Q: What does GGA-PBEsol give for GaInN2 (R3m, rhombohedral) (+3.6% uniaxial strain along [0001])?
A: The a-axis lattice constant is 3.324 Å, the lattice parameter c is 17.14 Å, the ρ is 6.454 g/cc, the average distance from each atom to its closest neighbor is 2.013 Å, the shortest In–neighbor distance in the first coordination shell is 2.121 Å and the distance from indium to the furthest atom in its first coordination sphere is 2.212 Å.

Q: What does GGA-PBEsol give for AlIn2N3 (I-4m2, tetragonal)?
A: The theoretical VBM–CBM gap is 0.46 eV.